DFT results

LiAlSi [F-43m] by r2SCAN meta-GGA → density 1.99 g/cm^3, ΔE vs. competing phases -104 meV per atom
NaLuO2 [I41/amd] by r2SCAN meta-GGA → formation enthalpy -3.05 eV/atom
tetragonal Cl₂Cs₂I₂Sr [No. 139] by r²SCAN+rVV10 → mean atomic volume 43.1 A^3/atom
HgCrO4 [Cmcm] by r2SCAN meta-GGA → magnetic moment per atom 0.00 μB per atom
Zn2Ti3O8 [P4332] by r²SCANh → magnetic moment per atom 0.00 μB per atom
rhombohedral BrEuMgP [No. 166] by r²SCAN+rVV10 → mean atomic volume 26.7 A^3/atom
Cs2ZnCl2F2 [Cmcm] by r²SCAN+rVV10 → formation enthalpy -2.42 eV/atom
rhombohedral As₂Cu₃Rb₃ [No. 166] by HSE06 hybrid DFT → mean atomic volume 28.0 A^3/atom
orthorhombic Rb₂Se₃Ti [No. 63] by HSEsol → magnetic moment per atom 0.00 μB per atom
monoclinic Mn₂Na₃O₆Sb [No. 12] by r²SCAN+U → average sound velocity vm 3.90 km s⁻¹, maximum sound velocity over all directions 6.82 km s⁻¹, minimum sound velocity over all directions 3.03 km s⁻¹, acoustic impedance Z (polycrystal) 28.9 MRayl, minimum lattice thermal conductivity at room temperature (Cahill model) 1.20 W m-1 K-1
Cs2PoF6 [Fm-3m] by HSE06 hybrid DFT → computed E_gap 6.36 eV
rhombohedral Be₁₄Cu₃Y₂ [No. 160] by DFT (PBE) → G 90 GPa, E 213 GPa
hexagonal GeMnNb [No. 189] by r2SCAN meta-GGA → density 7.93 g/cm^3, ΔE vs. competing phases -58 meV per atom, cohesive energy Ec 4.95 eV/atom, DOS at EF 0.57 per eV per atom
HgB2O3F [R-3] by r²SCAN+rVV10 → formation enthalpy -2.19 eV/atom
trigonal BeC₄Zr₄ [No. 156] by r2SCAN meta-GGA → density 6.36 g/cm^3, ΔE vs. competing phases 32 meV per atom, cohesive energy Ec 7.21 eV/atom, DOS at EF 0.16 per eV per atom
hexagonal Pt₂RhSc₃Sn₃ [No. 189] by DFT (PBE) → mean atomic volume 19.4 A^3/atom
monoclinic Se₂Te [No. 12] by r²SCAN+D4 → formation enthalpy 0.01 eV/atom
monoclinic Fe₂La₂S₅ [No. 4] by DFT (PBE) → formation enthalpy -1.33 eV/atom
monoclinic IIrSe [No. 12] by HSE06 hybrid DFT → computed minimum vertical gap between the valence and conduction bands 1.71 eV
tetragonal BeCo₄Mn₂Si [No. 123] by DFT (PBE) → site magnetic moment (max.) 2.48 Bohr magnetons, μ_0M_s 1.10 T, magnitude of the spin polarization at the Fermi level 88 %, FM stabilisation energy against the most favourable competing order 55 meV per magnetic atom
tetragonal PuRu₂Si₂ [No. 139] by DFT (PBE) → density 9.87 g/cm^3, ΔE vs. competing phases -92 meV per atom, cohesive energy Ec 5.90 eV/atom, DOS at EF 1.71 per eV per atom
orthorhombic AuHo₆Pt [No. 38] by r2SCAN meta-GGA → density 10.51 g/cm^3, ΔE vs. competing phases 52 meV per atom, DOS at EF 0.90 per eV per atom
monoclinic tungsten disulfide [No. 6] by DFT (PBE) → site magnetic moment (max.) 0.11 Bohr magnetons, μ_0M_s 0.01 T, magnitude of the spin polarization at the Fermi level 8 %, FM stabilisation energy against the most favourable competing order 3 meV per magnetic atom
orthorhombic Cl₄MgMn [No. 43], element: Mn by r²SCAN+U (U by linear response) → band-gap energy from the r²SCAN meta-GGA corrected only by its own linear-response Hubbard U 5.26 eV